Technetium incorporated on the gallium sublattice in GaAs (lowest formation energy configuration for each q) was studied in HSE06 (remark: a doubtful electronic state), where its thermodynamic transition level ε(+1/0) relative to the valence band maximum at a hydrostatic volumetric strain of -1.5% equals 0.132 eV, its thermodynamic transition level ε(+1/0) relative to the valence band maximum at a hydrostatic volumetric strain of +1.5% equals 0.164 eV, its Fermi level above EV at which the stable charge state changes between +1 and 0, with -2% biaxial strain in the (001) plane equals 0.063 eV, its Fermi level above EV at which the stable charge state changes between +1 and 0, with +2% biaxial strain in the (001) plane equals 0.046 eV, its thermodynamic transition level ε(+1/0) relative to the valence band maximum, uniaxial stress along [110] giving -1% strain equals 0.087 eV and its thermodynamic transition level ε(+1/0) relative to the valence band maximum, uniaxial stress along [110] giving +1% strain equals 0.118 eV.
F_O–S_O in baddeleyite-type HfO₂ (most stable configuration of each charge state) was studied in HSE06 (remark: its two charges lie on unlike sites or axes; not checked against measurements), where its thermodynamic transition level ε(+1/-1) relative to the valence band maximum at a hydrostatic volumetric strain of -1.5% equals 5.417 eV, its thermodynamic transition level ε(+1/-1) relative to the valence band maximum at a hydrostatic volumetric strain of +1.5% equals 5.259 eV, its Fermi level above EV at which the stable charge state changes between +1 and -1, with -2% biaxial strain in the (001) plane equals 5.223 eV, its Fermi level above EV at which the stable charge state changes between +1 and -1, with +2% biaxial strain in the (001) plane equals 5.412 eV, its thermodynamic transition level ε(+1/-1) relative to the valence band maximum, uniaxial stress along [100] giving -1% strain equals 5.395 eV and its thermodynamic transition level ε(+1/-1) relative to the valence band maximum, uniaxial stress along [100] giving +1% strain equals 5.251 eV.
Hg on Ge's site in rutile GeO2 [P42/mnm] (in its lowest form at each charge) was studied in HSE06 (remark: the supercell may bias an open shell's anisotropy; not checked against measurements), where its thermodynamic transition level ε(-1/-2) relative to the valence band maximum at a hydrostatic volumetric strain of -1.5% equals 2.514 eV, its thermodynamic transition level ε(-1/-2) relative to the valence band maximum at a hydrostatic volumetric strain of +1.5% equals 2.379 eV, its Fermi level above EV at which the stable charge state changes between -1 and -2, with +2% biaxial strain in the (001) plane equals 2.432 eV, its thermodynamic transition level ε(-1/-2) relative to the valence band maximum, uniaxial stress along [100] giving -1% strain equals 2.454 eV and its thermodynamic transition level ε(-1/-2) relative to the valence band maximum, uniaxial stress along [100] giving +1% strain equals 2.448 eV.
Li_Ga–S_N in GaN (most stable configuration of each charge state) was studied in HSE06 (remark: not checked against measurements), where its thermodynamic transition level ε(+1/0) relative to the valence band maximum at a hydrostatic volumetric strain of -1.5% equals 0.357 eV, its thermodynamic transition level ε(+1/0) relative to the valence band maximum at a hydrostatic volumetric strain of +1.5% equals 0.385 eV, its Fermi level above EV at which the stable charge state changes between +1 and 0, with -2% biaxial strain in the (001) plane equals 0.243 eV, its Fermi level above EV at which the stable charge state changes between +1 and 0, with +2% biaxial strain in the (001) plane equals 0.363 eV, its (+1/0) charge transition level above the VBM at -1% strain under uniaxial stress along [100], most favorable defect orientation equals 0.313 eV and its (+1/0) charge transition level above the VBM at +1% strain under uniaxial stress along [100], most favorable defect orientation equals 0.351 eV.
Within HSE06, Ga on Zr's site next to N on O's site in monoclinic ZrO2 [P21/c] (in its lowest form at each charge) (remark: the supercell may bias an open shell's anisotropy; not checked against measurements) is found to have a thermodynamic transition level ε(+3/+2) relative to the valence band maximum at a hydrostatic volumetric strain of -1.5% of 1.439 eV, a thermodynamic transition level ε(+3/+2) relative to the valence band maximum at a hydrostatic volumetric strain of +1.5% of 1.577 eV, a Fermi level above EV at which the stable charge state changes between +3 and +2, with -2% biaxial strain in the (001) plane of 1.579 eV, a Fermi level above EV at which the stable charge state changes between +3 and +2, with +2% biaxial strain in the (001) plane of 1.499 eV, a thermodynamic transition level ε(+3/+2) relative to the valence band maximum, uniaxial stress along [100] giving -1% strain of 1.541 eV and a thermodynamic transition level ε(+3/+2) relative to the valence band maximum, uniaxial stress along [100] giving +1% strain of 1.462 eV.
P_Si–P_Si in zircon-type HfSiO₄ (most stable configuration of each charge state) was studied in HSE06 (remark: the pair may not be bound; not checked against measurements), where its thermodynamic transition level ε(0/-2) relative to the valence band maximum at a hydrostatic volumetric strain of -1.5% equals 6.094 eV, its thermodynamic transition level ε(0/-2) relative to the valence band maximum at a hydrostatic volumetric strain of +1.5% equals 5.964 eV, its Fermi level above EV at which the stable charge state changes between 0 and -2, with -2% biaxial strain in the (001) plane equals 6.143 eV, its Fermi level above EV at which the stable charge state changes between 0 and -2, with +2% biaxial strain in the (001) plane equals 5.883 eV, its (0/-2) charge transition level above the VBM at -1% strain under uniaxial stress along [100], most favorable defect orientation equals 6.057 eV and its (0/-2) charge transition level above the VBM at +1% strain under uniaxial stress along [100], most favorable defect orientation equals 5.993 eV.
Within HSE06, N_O–Si_Al in rhombohedral LaAlO₃ [R-3c, rhombohedral] (most stable configuration of each charge state) (remark: rough, as the host's stress is far from linear; the supercell may bias an open shell's anisotropy; not checked against measurements) is found to have a thermodynamic transition level ε(+1/0) relative to the valence band maximum at a hydrostatic volumetric strain of -1.5% of 1.702 eV, a thermodynamic transition level ε(+1/0) relative to the valence band maximum at a hydrostatic volumetric strain of +1.5% of 1.725 eV, a Fermi level above EV at which the stable charge state changes between +1 and 0, with +2% biaxial strain in the (001) plane of 1.677 eV, a (+1/0) charge transition level above the VBM at -1% strain under uniaxial stress along [100], most favorable defect orientation of 1.633 eV and a (+1/0) charge transition level above the VBM at +1% strain under uniaxial stress along [100], most favorable defect orientation of 1.701 eV.
Within HSE06, Bi_Si–C_Si in Si (most stable configuration of each charge state) is found to have a thermodynamic transition level ε(0/-1) relative to the valence band maximum at a hydrostatic volumetric strain of -1.5% of 0.996 eV, a thermodynamic transition level ε(0/-1) relative to the valence band maximum at a hydrostatic volumetric strain of +1.5% of 1.001 eV, an Ev-referenced 0/-1 charge-state transition energy at -2% biaxial strain in the (001) plane, most favourable orientation of 0.882 eV, a (0/-1) charge transition level above the VBM at -1% strain under uniaxial stress along [110], most favorable defect orientation of 0.901 eV and a (0/-1) charge transition level above the VBM at +1% strain under uniaxial stress along [110], most favorable defect orientation of 0.935 eV.
Within HSE06, Be_Al–Ti_Al in AlN (most stable configuration of each charge state) (remark: not checked against measurements) is found to have a thermodynamic transition level ε(0/-1) relative to the valence band maximum at a hydrostatic volumetric strain of -1.5% of 4.096 eV, a thermodynamic transition level ε(0/-1) relative to the valence band maximum at a hydrostatic volumetric strain of +1.5% of 4.001 eV, a Fermi level above EV at which the stable charge state changes between 0 and -1, with -2% biaxial strain in the (001) plane of 4.397 eV, a Fermi level above EV at which the stable charge state changes between 0 and -1, with +2% biaxial strain in the (001) plane of 3.691 eV, a (0/-1) charge transition level above the VBM at -1% strain under uniaxial stress along [100], most favorable defect orientation of 4.106 eV and a (0/-1) charge transition level above the VBM at +1% strain under uniaxial stress along [100], most favorable defect orientation of 3.980 eV.
Within HSE06, Sc on Si's site in Si2N2O [Cmc21] (in its lowest form at each charge) (remark: the supercell may bias an open shell's anisotropy; not checked against measurements) is found to have a thermodynamic transition level ε(0/-1) relative to the valence band maximum at a hydrostatic volumetric strain of -1.5% of 0.869 eV, a thermodynamic transition level ε(0/-1) relative to the valence band maximum at a hydrostatic volumetric strain of +1.5% of 0.801 eV, a Fermi level above EV at which the stable charge state changes between 0 and -1, with -2% biaxial strain in the (001) plane of 0.979 eV, a Fermi level above EV at which the stable charge state changes between 0 and -1, with +2% biaxial strain in the (001) plane of 0.761 eV, a thermodynamic transition level ε(0/-1) relative to the valence band maximum, uniaxial stress along [100] giving -1% strain of 0.844 eV and a thermodynamic transition level ε(0/-1) relative to the valence band maximum, uniaxial stress along [100] giving +1% strain of 0.818 eV.
Within HSE06, La_Al–La_Al in corundum (Al₂O₃) (most stable configuration of each charge state) (remark: the supercell may bias an open shell's anisotropy; not checked against measurements) is found to have a thermodynamic transition level ε(+1/0) relative to the valence band maximum at a hydrostatic volumetric strain of -1.5% of 1.093 eV, a thermodynamic transition level ε(+1/0) relative to the valence band maximum at a hydrostatic volumetric strain of +1.5% of 1.094 eV, a Fermi level above EV at which the stable charge state changes between +1 and 0, with -2% biaxial strain in the (001) plane of 1.165 eV, a Fermi level above EV at which the stable charge state changes between +1 and 0, with +2% biaxial strain in the (001) plane of 0.827 eV, a (+1/0) charge transition level above the VBM at -1% strain under uniaxial stress along [100], most favorable defect orientation of 1.121 eV and a (+1/0) charge transition level above the VBM at +1% strain under uniaxial stress along [100], most favorable defect orientation of 1.070 eV.
Within HSE06, Be_Ga–Liᵢ in beta-Ga₂O₃ (most stable configuration of each charge state) (remark: the supercell may bias an open shell's anisotropy; not checked against measurements) is found to have a thermodynamic transition level ε(+1/0) relative to the valence band maximum at a hydrostatic volumetric strain of -1.5% of 0.515 eV, a thermodynamic transition level ε(+1/0) relative to the valence band maximum at a hydrostatic volumetric strain of +1.5% of 0.542 eV, a Fermi level above EV at which the stable charge state changes between +1 and 0, with -2% biaxial strain in the (001) plane of 0.587 eV, a Fermi level above EV at which the stable charge state changes between +1 and 0, with +2% biaxial strain in the (001) plane of 0.401 eV, a thermodynamic transition level ε(+1/0) relative to the valence band maximum, uniaxial stress along [100] giving -1% strain of 0.546 eV and a thermodynamic transition level ε(+1/0) relative to the valence band maximum, uniaxial stress along [100] giving +1% strain of 0.513 eV.
La_Zr–Sr_Hf in ordered Hf₀.₅Zr₀.₅O₂ [Pc, monoclinic] (chemically ordered alloy, most stable configuration at every charge state) was studied in HSE06 (remark: the supercell may bias an open shell's anisotropy; not checked against measurements), where its thermodynamic transition level ε(0/-1) relative to the valence band maximum at a hydrostatic volumetric strain of -1.5% equals 0.800 eV, its thermodynamic transition level ε(0/-1) relative to the valence band maximum at a hydrostatic volumetric strain of +1.5% equals 0.789 eV, its Fermi level above EV at which the stable charge state changes between 0 and -1, with -2% biaxial strain in the (001) plane equals 0.799 eV, its Fermi level above EV at which the stable charge state changes between 0 and -1, with +2% biaxial strain in the (001) plane equals 0.807 eV, its thermodynamic transition level ε(0/-1) relative to the valence band maximum, uniaxial stress along [100] giving -1% strain equals 0.800 eV and its thermodynamic transition level ε(0/-1) relative to the valence band maximum, uniaxial stress along [100] giving +1% strain equals 0.781 eV.
Ge_La–Oᵢ in A-type La₂O₃ (most stable configuration of each charge state) was studied in HSE06 (remark: the pair may not be bound; not checked against measurements), where its thermodynamic transition level ε(+1/-1) relative to the valence band maximum at a hydrostatic volumetric strain of -1.5% equals 1.729 eV, its thermodynamic transition level ε(+1/-1) relative to the valence band maximum at a hydrostatic volumetric strain of +1.5% equals 1.648 eV, its Fermi level above EV at which the stable charge state changes between +1 and -1, with -2% biaxial strain in the (001) plane equals 1.744 eV, its Fermi level above EV at which the stable charge state changes between +1 and -1, with +2% biaxial strain in the (001) plane equals 1.524 eV, its (+1/-1) charge transition level above the VBM at -1% strain under uniaxial stress along [100], most favorable defect orientation equals 1.675 eV and its (+1/-1) charge transition level above the VBM at +1% strain under uniaxial stress along [100], most favorable defect orientation equals 1.697 eV.
Within HSE06, P_In–Si_In in InP (most stable configuration of each charge state) (remark: the pair may not be bound) is found to have a thermodynamic transition level ε(+3/+2) relative to the valence band maximum at a hydrostatic volumetric strain of -1.5% of 0.304 eV, a thermodynamic transition level ε(+3/+2) relative to the valence band maximum at a hydrostatic volumetric strain of +1.5% of 0.296 eV, an Ev-referenced +3/+2 charge-state transition energy at -2% biaxial strain in the (001) plane, most favourable orientation of 0.235 eV, an Ev-referenced +3/+2 charge-state transition energy at +2% biaxial strain in the (001) plane, most favourable orientation of 0.130 eV, a (+3/+2) charge transition level above the VBM at -1% strain under uniaxial stress along [110], most favorable defect orientation of 0.231 eV and a (+3/+2) charge transition level above the VBM at +1% strain under uniaxial stress along [110], most favorable defect orientation of 0.212 eV.
Ga on Mg's site next to a vacancy of O in MgO [Fm-3m] (in its lowest form at each charge) was studied in HSE06 (remark: the supercell may bias an open shell's anisotropy; not checked against measurements), where its thermodynamic transition level ε(+1/0) relative to the valence band maximum at a hydrostatic volumetric strain of -1.5% equals 5.623 eV, its thermodynamic transition level ε(+1/0) relative to the valence band maximum at a hydrostatic volumetric strain of +1.5% equals 5.438 eV, its Ev-referenced +1/0 charge-state transition energy at -2% biaxial strain in the (001) plane, most favourable orientation equals 5.655 eV, its Ev-referenced +1/0 charge-state transition energy at +2% biaxial strain in the (001) plane, most favourable orientation equals 5.343 eV, its (+1/0) charge transition level above the VBM at -1% strain under uniaxial stress along [110], most favorable defect orientation equals 5.537 eV and its (+1/0) charge transition level above the VBM at +1% strain under uniaxial stress along [110], most favorable defect orientation equals 5.445 eV.